tetragonal Cu3Pt12Ni in P4/mmm, No. 123 by r2SCAN -> minimum Ni–Pt interatomic distance 2.72 Å, closest Pt–Pt contact distance 2.72 Å, minimum Pt–Cu interatomic distance 2.73 Å
tetragonal HgCs3H5 in I4/mcm, No. 140 by r2SCAN -> electronic band gap at the r2SCAN level without SOC 3.13 eV
orthorhombic NO2BrF4 in Pnma, No. 62 by r²SCAN+rVV10 shifted to the HSE06 gap -> RI (long-wavelength limit) 1.79, high-frequency dielectric constant 3.22, refractive index at 589 nm 1.85, long-wavelength refractive-index anisotropy 0.092, optical anisotropy Δn (589 nm) 0.117, Vd 18
monoclinic RbI2Br in Cm, No. 8 by r²SCAN+rVV10 -> volume per atom 41.5 Å^3/atom
tetragonal AlIr2TaCa in I-4m2, No. 119 by r2SCAN -> optical dielectric constant (real part, 633 nm) 4.9, imaginary part of the dielectric function at 633 nm 14
monoclinic C8H16N2O8S2 in P21/c, No. 14 by r²SCAN+rVV10 -> volume per atom 9.3 Å^3/atom
Sc2Ag in I4/mmm by r2SCAN -> E_f -0.16 eV atom⁻¹
tetragonal ZnMnLa2C in P4/mmm, No. 123 by r2SCAN -> unscreened intraband plasma energy 2.74 eV, lowest of the three principal unscreened plasma energies 1.83 eV, lowest plasmon frequency 12.74 eV, plasmonic FOM (−Re ε/Im ε) at 633 nm 0.25, fraction of incident sunlight absorbed by an opaque specimen 44 %, daylight transmission at 10 nm thickness 32 %
orthorhombic BiBr2F in Immm, No. 71 by HSE06 -> theoretical smallest valence-to-conduction band separation at the same k-point 3.59 eV, theoretical band gap in the presence of spin-orbit coupling 2.59 eV, theoretical smallest same-k valence-to-conduction gap with SOC 2.67 eV
orthorhombic CoCr2B2 in Immm, No. 71 by r2SCAN -> average QTAIM charge of Cr 0.92 e, average QTAIM charge of Co -0.38 e, average QTAIM charge of B -0.73 e
monoclinic FeV4 in C2/m, No. 12 by r2SCAN -> volume per atom 12.7 Å^3/atom
orthorhombic SnRu6Sc5 in Cmmm, No. 65 by r2SCAN -> stiffness coefficient c11 246 GPa, stiffness coefficient c12 130 GPa, stiffness coefficient c13 106 GPa, stiffness coefficient c22 246 GPa, stiffness coefficient c23 105 GPa, stiffness coefficient c33 273 GPa
rhombohedral Na2SnO6H6 in R-3, No. 148 by r²SCAN+rVV10 shifted to the HSE06 gap -> direct absorption edge (α = 1 μm⁻¹) 5.62 eV, theoretical optical absorption onset relative to Eg 0.17 eV, direct absorption edge (α = 10 μm⁻¹) 6.41 eV, absorption coefficient at 589 nm from direct transitions 0.00 per μm, ideal solar cell efficiency η (thickness L = 0.5 μm, direct absorption) 0.0 %
orthorhombic Ga3Fe4Ti in Pmmm, No. 47 by r2SCAN -> g(EF) 0.46 per eV per atom
orthorhombic Y3GeO2 in Immm, No. 71 by r2SCAN -> ρ × λ (worst axis) 26.9 ×10⁻¹⁶ Ω m²
monoclinic IrTlCl6 in C2, No. 5 by r²SCAN+rVV10 -> electron effective mass 1.60 m_e
orthorhombic Al3Ag2Y3 in Cmcm, No. 63 by r2SCAN -> stiffness coefficient c44 40.6 GPa, stiffness coefficient c55 52.6 GPa, stiffness coefficient c66 44.8 GPa
hexagonal Rh3ScB4 in P63/m, No. 176 by r2SCAN -> E_f -0.65 eV atom⁻¹
RbLiThO3 in Cmcm by r2SCAN -> 2p-projected electron count per O site in the occupied bands 4.9, occupied O 2p band center relative to the valence band maximum -1.43 eV
tetragonal Pt6FeY in P4/mmm, No. 123 by r2SCAN -> local magnetic moment on Fe 3.65 μB
rhombohedral GaGePo in R-3m, No. 166 by r²SCAN+rVV10 -> minimum Ga–Ge interatomic distance 2.43 Å, minimum Ga–Po interatomic distance 2.74 Å
rhombohedral RhPdF6 in R-3, No. 148 by r2SCAN -> splitting between the top valence band and the next same-spin band 0.19 eV
rhombohedral CuSb3P6O24 in R3, No. 146 by r2SCAN -> theoretical VBM–CBM gap 1.62 eV
monoclinic AuCuSe2S2 in P21/m, No. 11 by r²SCAN+SOC -> valence-band spin splitting 0.00 meV, VB spin-splitting coefficient α 0.00 eV Å, conduction band spin-splitting energy 0.00 meV, CB spin-splitting coefficient α 0.00 eV Å